a (110)-oriented MgZnSnO4 surface (space group Imma, #74) was studied in r2SCAN meta-GGA (remark: may be polar), where its surface energy γ equals 1.80 J/m2.

a (111)-oriented L21 Rh2CuSn surface was studied in r2SCAN meta-GGA, where its surface energy γ equals 1.97 J/m2.

a (061)-oriented barium manganese fluoride surface (space group Cmc21, #36) was studied in r2SCAN+U, where its surface energy γ equals 0.52 J/m2.

a (011)-oriented Sc6Ni2Ge surface (space group Immm, #71) (ISPIN = 1) was studied in r2SCAN meta-GGA, where its surface energy γ equals 1.43 J/m2.

a (10-17)-oriented Sc2MgN surface (space group R-3m, #166) was studied in r2SCAN meta-GGA, where its surface energy γ equals 1.26 J/m2.

Within r2SCAN meta-GGA, the (011) surface of wittichenite (BiCu3S3) is found to have a surface energy γ of 0.35 J/m2.

a (104)-oriented YTi2Ir2 surface (space group I4/mmm, #139) was studied in r2SCAN meta-GGA, where its surface energy γ equals 1.87 J/m2.

Within r2SCAN meta-GGA, a (110)-oriented Y4ZrN5 surface (space group I4/mmm, #139) is found to have a surface energy γ of 1.16 J/m2.

Within r2SCAN meta-GGA, a (101)-oriented L10-ordered FeAu surface is found to have a surface energy γ of 1.29 J/m2.

The (-111) surface of PdGe15Te8Se8 (space group P1) was studied in r2SCAN meta-GGA, where its surface energy γ equals 0.38 J/m2.

The (110) surface of ZrCuGe2 (space group P4/nmm) was studied in r2SCAN meta-GGA, where its surface energy γ equals 1.65 J/m2.

Within r2SCAN meta-GGA, a (110)-oriented ZrNiAu surface (space group I4mm, #107) (ISPIN = 1) is found to have a surface energy γ of 1.48 J/m2.

Within r2SCAN+rVV10, a (111)-oriented Na3GeTe3 surface (space group C2/c, #15) is found to have a surface energy γ of 0.29 J/m2.

The (10-1) surface of Zr5MoN6 (space group C2/m) was studied in r2SCAN meta-GGA, where its surface energy γ equals 1.42 J/m2.

The (001) surface of Mg4Ti5SiO16 (space group Cm) was studied in r2SCAN meta-GGA (remark: may be polar), where its surface energy γ equals 1.04 J/m2.

Within r2SCAN meta-GGA, the (101) surface of anilite (Cu7S4) is found to have a surface energy γ of 0.30 J/m2.

Within r2SCAN meta-GGA, a (021)-oriented GdCo2Ni2B surface (space group Cmmm, #65) is found to have a surface energy γ of 2.00 J/m2.

a (102)-oriented Mn5Al surface (space group P2/m, #10) was studied in r2SCAN meta-GGA (remark: perhaps lowered by a distortion), where its surface energy γ equals 1.56 J/m2.

Within r2SCAN meta-GGA, a (113)-oriented CrNi12Zn3 surface (space group P4/mmm, #123) is found to have a surface energy γ of 2.10 J/m2.

Within r2SCAN meta-GGA, the (010) surface of Sc2Si2O7 (space group P-1) is found to have a surface energy γ of 1.09 J/m2.

Within r2SCAN meta-GGA, a (102)-oriented Zr2Ta3Ge4 surface (space group P21/c, #14) is found to have a surface energy γ of 1.96 J/m2.

a (111)-oriented Hf6Pt7Al16 surface (space group Fm-3m, #225) was studied in r2SCAN meta-GGA, where its surface energy γ equals 1.69 J/m2.

Within DFT-LDA, a (102)-oriented BaTi2As2O surface (space group P4/mmm, #123) is found to have a surface energy γ of 1.06 J/m2.

a (10-11)-oriented Ba8La15RhO32 surface (space group R-3m, #166) was studied in r2SCAN meta-GGA, where its surface energy γ equals 0.79 J/m2.